## ordered InP0.4As0.6 (#8), neutral phosphorus on the indium site (P_In) (site 2 of 5), 30-site supercell, all Δμ = 0 relative to the elemental phases
SCAN+rVV10 results
remark: doubtful: it includes the strain energy of another functional's geometry
formation energy: 2.4 eV

## Sr2Bi2Cu2S4TeSe (Amm2)
AM05 results
electron effective mass: 0.31 m_e

## Cd3Zn2Se3Te2 (P1), Mg substituting for Zn (next to 3 Se and 1 Te), 1 in 6
DFT-r2SCAN results
lattice constant a: 4.336 Å
lattice constant b: 6.122 Å
lattice constant c: 11.50 Å
mean distance from the doped site to its 4 nearest neighbours: 2.648 Å
change in volume per atom: 1.005 %

## TiTa2Si2 (P4/mbm), (100) surface, 13.2 Å film
DFT-PBEsol results
density of states within about 0.2 eV of the Fermi level: 0.619 states/eV per atom

## Li3LaAs2 (#164), (10-10) surface plane, t_film = 7.5 Å
vdW-DF2 results
remark: doubtful: it includes the strain energy of another functional's geometry
surface energy: 1.1 J/m2

## Hg2Zn4STe5 (P1), Cu substituting for Zn (site 4 of 4), 1 in 12
r2SCAN+D3(BJ)-ATM results
remark: doubtful: it includes the strain energy of another functional's geometry
substitution energy: 1.3 eV

## Rb2KAs (#63)
WC results
density of states within about 0.4 eV of the Fermi level: 0.790 states/eV per atom

## Zn3In2Se6 (#146), antimony incorporated on the selenium sublattice (Sb_Se) (site 1 of 4), substitution level 1/18
DFT-HSE06 results
remark: doubtful: it includes the strain energy of another functional's geometry
substitution energy: 2.6 eV

## PdAgS4 (#13), (010) surface plane, t_film = 11.6 Å
DFT-HSE06 results
work function: 5.5 eV

## stannite copper zinc tin sulfide, mercury incorporated on the copper sublattice (Hg_Cu), substitution level 1/8
DFT-r2SCAN results
lattice constant a: 5.480 Å
lattice constant c: 10.92 Å
mean distance from the doped site to its 4 nearest neighbours: 2.540 Å
change in volume per atom: 3.526 %

## Au2SnBi (#59), (100) surface plane, t_film = 4.4 Å
vdW-DF3-opt1 results
work function: 4.3 eV

## Zr4ZnGaC2 (P-6m2), (11-20) surface, 4.9 Å film
r2SCAN+SOC results
density of states within about 0.2 eV of the Fermi level: 0.837 states/eV per atom